Ba$_4$PbSeI$_2$ (#10), chlorine substituting for iodine ($\mathrm{Cl_{I}}$) (site 1 of 2), 1 in 8 by DFT (r2SCAN) → substitution energy -0.49 eV